First-principles data

Dy2CdGe2 (P4/mbm, tetragonal) by HSE => σaa/τ at zero doping and T = 300 K 170 ×10¹⁸ per Ω m s, σaa/τ at zero doping and T = 600 K 170 ×10¹⁸ per Ω m s, σaa/τ at zero doping and T = 900 K 170 ×10¹⁸ per Ω m s, relaxation-time-normalized electrical conductivity of the undoped crystal parallel to the c axis at 300 K 260 ×10¹⁸ per Ω m s, relaxation-time-normalized electrical conductivity of the undoped crystal parallel to the c axis at 600 K 260 ×10¹⁸ per Ω m s, relaxation-time-normalized electrical conductivity of the undoped crystal parallel to the c axis at 900 K 250 ×10¹⁸ per Ω m s
NbIrSi (Pnma, orthorhombic) by r2SCAN + spin-orbit coupling (remark: The undoped crystal's own electrons and holes change the coefficient by 10 μV/K or more up to 10²¹ per cm³ at 300 K, up to 10²¹ at 600 K and up to 10²¹ at 900 K, and the second set's often at heavier doping and lower temperature too. Those values, of which some even have their sign reversed, hang on the overlap, and on giving electrons and holes the same relaxation time. HSE06 gives these bands no gap) => relaxation-time-normalized electrical conductivity of the undoped crystal parallel to the c axis at 300 K 42 ×10¹⁸ per Ω m s, relaxation-time-normalized electrical conductivity of the undoped crystal parallel to the c axis at 600 K 42 ×10¹⁸ per Ω m s, relaxation-time-normalized electrical conductivity of the undoped crystal parallel to the c axis at 900 K 44 ×10¹⁸ per Ω m s
MgBeSi2As4 (I-4) by r2SCAN + spin-orbit coupling => 900 K conductivity-to-relaxation-time ratio (undoped) 0.0015 ×10¹⁸ per Ω m s
HgCd2Te3 (Cmc21) by HSE06 + spin-orbit coupling => σaa/τ at zero doping and T = 600 K 0.0016 ×10¹⁸ per Ω m s, σaa/τ at zero doping and T = 900 K 0.035 ×10¹⁸ per Ω m s, b-axis electrical conductivity per relaxation time σ/τ of the undoped material at 600 K 0.0017 ×10¹⁸ per Ω m s, b-axis electrical conductivity per relaxation time σ/τ of the undoped material at 900 K 0.036 ×10¹⁸ per Ω m s, relaxation-time-normalized electrical conductivity of the undoped crystal parallel to the c axis at 600 K 0.0018 ×10¹⁸ per Ω m s, relaxation-time-normalized electrical conductivity of the undoped crystal parallel to the c axis at 900 K 0.039 ×10¹⁸ per Ω m s